Ni₃Si (space group No. 221), vacancy-assisted Sn migration, Sn_Ni + V_Ni start, lowest-energy pair with Sn on the Si site, rich limits from the elemental phases or spontaneous vacancy formation, competing phases ignored by optB86b-vdW on r²SCAN geometries (remark: the same calculation in r2SCAN missed its lab check; an upper bound; diffusion in real samples may be far faster) -> activation energy of diffusion with equilibrium vacancies, Ni-rich 2.17 eV, activation energy of diffusion with equilibrium vacancies, Si-rich 1.57 eV
bare Mo(110), band of the C-C stretch of C bonded to three C and Ru (mixed with the antisymmetric deformation of CH3 bonded to C; one mode per cell) at the reacting site after the step Ru(dmbd)(CO)3 → Ru(dmbd)(CO)2* + CO* (dmbd = 2,3-dimethylbutadiene), 1.1 nm² cell by rev-vdW-DF2 (remark: the product may have lower forms) -> bond length averaged over the stretching bonds 1.440 angstrom
ferroelectric NbLiO₃ (space group No. 161), Sc incorporated on the Li sublattice (Sc_Li), using elemental reference phases for the atomic chemical potentials by r²SCAN with HSE06 band edges (remark: not checked against measurements) -> E_form (E_F at midgap) -5.01 eV, stable charge state q at midgap E_F 2 e
fluorinated m-HfO₂(-111) at a coverage of 18.3 F atoms nm⁻², surface Hf atom (bonded to 3 O and 4 F, and to F of the adsorbate; 2.1 Å below the adsorbate-free surface's top heavy atom) beside intact adsorbed ClF3, surface concentration Γ = 0.76 nm⁻² by HSE06 ΔSCF on r²SCAN+rVV10 geometries (remark: its lab check passed, but had no case like this; the surface is metastable, as it has a lower form; partly dissociated, with a bond stretched by over 18%; its calibration, in a metal, may not carry over; a bond of the surface opens; less sure for a transition metal in a compound) -> E_B(Hf 4f7/2) (adsorbate-free surface E_vac = 0, calibrated to one experimental line) 24.93 eV
amorphous indium zinc oxide with an atomic In:Zn ratio of 1:3, Zn atom (bonded to 4 O; 4.00 Å from the defect) at an O vacancy (charge 0; the missing O was bonded to 2 In and 1 Zn; nearest metals In at 2.0 Å, In at 2.1 Å, Zn at 2.6 Å, Zn at 2.8 Å and Zn at 3.4 Å) by HSE06 on r²SCAN geometries (remark: such values missed their lab check; a learned potential made the glass; it may ionize in a larger cell) -> C_Q (e²qQ/h) of ⁶⁷Zn 16.5 MHz
amorphous In-Ga-Zn oxide (In:Ga:Zn = 1:2:1), In atom (bonded to 5 O; 2.00 Å from the defect) at an O vacancy (charge +2; the missing O was bonded to 1 In and 2 Zn; nearest metals Zn at 2.0 Å, In at 2.0 Å, Zn at 2.1 Å, Ga at 3.5 Å and In at 3.7 Å) by r2SCAN meta-GGA (remark: such values missed their lab check, which had only other elements; a learned potential made the glass; includes a lasting rearrangement of the glass; the sign means little, as η is near 1) -> ¹¹⁵In quadrupolar coupling constant C_Q -307 MHz, η (EFG) 0.90
zinc-blende InP, defect pair of a P vacancy defect and N incorporated on the P sublattice (Vac_P–N_P), charge -1, C1 symmetry, local vibrational mode: the highest of 3 by r2SCAN meta-GGA -> wave number within the harmonic approximation 456 cm-1, ω_harm (64-site cell, 1 k-point) 471 cm-1, harmonic wavenumber after ¹⁴N → ¹⁵N isotopic substitution at the defect N atom 442 cm-1
the reaction NiI* → Ni* + I* on Al-terminated Ni2Al3(10-11) by r²SCAN+rVV10//rev-vdW-DF2 (remark: the same calculation in rev-vdW-DF2 missed its lab check) -> activation energy (E_a) relative to the adsorbed reactant state 0.55 eV
amorphous SiO₂ after drying, with 1.4 free OH/nm² and exposed, strained Si centers, O atom (bonded to O, and to Si of the surface) of intact adsorbed O3, surface concentration Γ = 0.69 nm⁻² by PBEsol ΔSCF on r²SCAN+rVV10 geometries (remark: its lab check passed, but had no case like this; one small patch, and a learned potential made the glass; the surface is metastable, as it has a lower form; less sure, as electrons probably drifted into a level that the hole pulls down) -> E_B(O 1s) (adsorbate-free surface E_vac = 0, calibrated to one experimental line) 538.54 eV, O 1s CLS relative to the substrate component 0.37 eV
hydroxylated (0001) surface of α-Al₂O₃ with a bridging OH density of 15.3 nm⁻², reaction O-AlEt2* + H2O2 → O-AlEt(OEt)* + H2O (oxidant's insertion; following O-H* + AlEt3 → O-AlEt2* + C2H6; the grafted Al is bonded to one O and one OH of the surface), 1.37 nm² supercell by transition-state theory on HSE06-D3(BJ)//r²SCAN+rVV10 (remark: not checked against measurements) -> base-10 logarithm of the per-site rate (s⁻¹, per free site) of barrier crossing from the gas at 1 Torr and 100 °C 1.8, base-10 logarithm of the per-site rate (s⁻¹, per free site) of barrier crossing from the gas at 1 Torr and 200 °C 1.6, base-10 logarithm of the per-site rate (s⁻¹, per free site) of barrier crossing from the gas at 1 Torr and 300 °C 1.6, base-10 logarithm of the per-site rate (s⁻¹, per free site) of barrier crossing from the gas at 1 Torr and 400 °C 1.5, log k (base 10, s⁻¹) referenced to the adsorbed state, T = 100 °C 3.0, log k (base 10, s⁻¹) referenced to the adsorbed state, T = 200 °C 5.0
the aqueous oxidation of the Si-Sn bond of SiH3-SnH3 (a cluster model of SiGeSn) by peracetic acid, 3 further explicit waters, etchant at 1 mol/L, multistep oxidation by LC-ωPBE-D3(BJ)/SMD//B3LYP-D4 (remark: this method missed its lab check; no saddle was found, so a constrained structure stands in for it) -> free energy of the Si–O bond-forming transition state TS1 relative to the isolated reactants at 25 °C 103.0 kJ/mol
Co diffusion along the Σ13 (31-40)[0001] symmetric tilt grain boundary in hcp Ru by r2SCAN meta-GGA (remark: this method missed its lab check) -> relative energy of substitutional Co, referenced to the most stable Co state there 0.00 eV, energy of the Co_Ru–V_Ru pair relative to the most stable Co state there 1.20 eV, excess energy of interstitial or interstitialcy Co over the most favorable Co state there 1.31 eV
individual platinum atom adsorbed on the (111) surface of silver under an equibiaxial compressive strain of 3% by RPBE (remark: the same calculation in r2SCAN+rVV10 missed its lab check on metal adatoms) -> ΔE_ads from the free atom (negative = exothermic) -3.131 eV
aqueous conversion of [VO(C6H6O7)(OH)(H2O)] (distorted octahedral, singlet, ligand bound by 1 alcohol O and 2 carboxyl O, protonated at carboxyl O ×2) to [VO(C6H6O7)(OH)(H2O)] (octahedral, singlet, ligand bound by 1 alcohol O and 2 carboxyl O, protonated at carboxyl O ×2), ligand, in any protonation state: citrate by ωB97M-V/SMD//B3LYP-D4 with no outer waters (remark: not checked against measurements) -> standard Gibbs energy difference (products − reactants) at 25 °C 11.8 kJ/mol
gaseous BiOCl, name: chlorooxobismuth by binary-encounter-Bethe (BEB) theory on G0W0 levels//ωB97X-D3(BJ) (remark: not checked against measurements) -> total electron impact ionisation cross-section at 12 eV 0.410 Å², total electron impact ionisation cross-section at 15 eV 1.99 Å², total electron impact ionisation cross-section at 20 eV 4.29 Å², total electron impact ionisation cross-section at 30 eV 7.27 Å², total electron impact ionisation cross-section at 50 eV 9.52 Å², total electron impact ionisation cross-section at 70 eV 9.87 Å²
shorted capacitor of wurtzite Al0.67Sc0.33N (0001) on Mo(110) and under Ru(0001), 8 cation planes thick, ordered alloy with zigzag chains of the rarer cation, bcc Mo and hcp Ru strained to fit the film, abrupt single-domain model, polarized away from the top interface, planes counted from the interface that the polarization points away from by r²SCAN+rVV10 (remark: not checked against measurements) -> layer-projected DOS at the Fermi energy, cation layer 1 0.027 per eV per cation, layer-projected DOS at the Fermi energy, cation layer 2 0.0027 per eV per cation, layer-projected DOS at the Fermi energy, cation layer 3 0.00039 per eV per cation, layer-projected DOS at the Fermi energy, cation layer 4 8.9e-05 per eV per cation, layer-projected DOS at the Fermi energy, cation layer 5 0.00028 per eV per cation, layer-projected DOS at the Fermi energy, cation layer 6 0.0014 per eV per cation